r2SCAN run on amorphous In-Ga-Zn oxide (In:Ga:Zn = 2:1:3), Zn atom (bonded to 5 O; to 4 O without the defect; 2.91 Å from the defect) at interstitial H (charge -1; as a hydroxyl; nearest metals Zn at 2.5 Å, Zn at 2.6 Å, In at 2.7 Å, In at 2.9 Å and Zn at 2.9 Å) (remark: such values missed their lab check; a learned potential made the glass; it may ionize in a larger cell; metals trap two of the electrons, and in HSE06 such forms are almost never as stable as charge +1) finished: ⁶⁷Zn quadrupole coupling C_Q (eQV_zz/h) = 21.0 MHz, quadrupolar asymmetry parameter ηQ = 0.17